Computed values

According to DFT (PBEsol), BaLuCuAlO5 [P4mm] has a density of states within about 0.2 eV of the Fermi energy of 0.084 states/eV per atom.

According to HSE06 hybrid DFT, CrMo2C2 [R-3m] has a density of states within about 0.2 eV of the Fermi energy of 0.339 states/eV per atom, a spin polarisation near the Fermi level of -20.62 % and a maximum site-projected spin moment of 2.380 Bohr magnetons.

At the vdW-DF-C09 level, Sc4Ir2Mg [R-3m] (lattice fixed to that of Sc4Ir2Zn) shows a density of states within about 0.2 eV of the Fermi energy of 0.837 states/eV per atom.

According to r2SCAN+rVV10, Pb4HgTe5 [I4/mmm] (remark: doubtful: the average over energy may be far from the value at the Fermi level itself, and can even change the other way) has a density of states within about 0.2 eV of the Fermi energy of 0.144 states/eV per atom.

At the HSE06 hybrid DFT level, Cu3S2Se [R3m] shows a density of states within about 0.2 eV of the Fermi energy of 0.591 states/eV per atom, a shear modulus (VRH average) of 9.81 GPa, a VRH Young's modulus of 28.23 GPa, an elastic stiffness c11 of 80.51 GPa, an elastic stiffness c12 of 70.71 GPa and an elastic stiffness c13 of 72.58 GPa.

According to HSE06 hybrid DFT, Y3RuPb3Ge2 [P-62m] (lattice fixed to that of Y3RuGa3Ge2) (remark: doubtful) has a density of states within about 0.2 eV of the Fermi energy of 0.348 states/eV per atom.

At the DFT (PBEsol) level, Ta4NbMo [Amm2] shows a density of states within about 0.2 eV of the Fermi energy of 1.147 states/eV per atom.

According to r2SCAN meta-GGA, Mg2AlO4 [I4/mmm] has a density of states within about 0.2 eV of the Fermi energy of 0.555 states/eV per atom.

At the rev-vdW-DF2 level, Nb2MoSe4Te2 [P3m1] (-1% uniaxial strain along [1-100]) shows a density of states within about 0.2 eV of the Fermi energy of 0.816 states/eV per atom, an energy difference ΔE with respect to the unstrained lattice of 0.915 meV atom⁻¹ and a stress along the uniaxial loading direction (positive for tension) of -1.102 GPa.

According to r2SCAN meta-GGA, Cu4Si [I4/m] (uniaxially strained by +0.5% along [110]) has a density of states within about 0.2 eV of the Fermi energy of 0.244 states/eV per atom.

According to DFT (PBEsol), Ir2CoAl4 [P4/mmm] has a density of states within about 0.2 eV of the Fermi energy of 0.423 states/eV per atom, a spin polarisation near the Fermi level of 26.01 %, a shear modulus (VRH average) of 66.42 GPa, a VRH Young's modulus of 177.4 GPa, an elastic stiffness c11 of 293.3 GPa and an elastic stiffness c12 of 86.11 GPa.

According to r2SCAN meta-GGA, VCoGe2 [P4/nmm] (biaxially strained by -1% in the (001) plane) has a density of states within about 0.2 eV of the Fermi energy of 0.695 states/eV per atom, an energy difference ΔE with respect to the unstrained lattice of 2.733 meV atom⁻¹ and a mean in-plane stress σ_∥ (positive = tensile) of -3.340 GPa.

According to PBEsol+SOC, MoCo4Ga3 [P4/mmm] has a density of states within about 0.2 eV of the Fermi energy of 0.635 states/eV per atom.

According to WC, Mo3NbCN3 [Amm2] has a density of states within about 0.2 eV of the Fermi energy of 0.376 states/eV per atom.

According to OFR2, MnCuZn6 [P4/mmm] has a density of states within about 0.2 eV of the Fermi energy of 0.330 states/eV per atom, a spin polarisation near the Fermi level of -25.39 % and a maximum site-projected spin moment of 3.156 Bohr magnetons.

At the DFT (PBEsol) level, ZrRu2N [P4/nmm] (lattice fixed to that of ZrNb2N) shows a density of states within about 0.2 eV of the Fermi energy of 1.034 states/eV per atom, a spin polarisation near the Fermi level of 25.92 % and a maximum site-projected spin moment of 0.436 Bohr magnetons.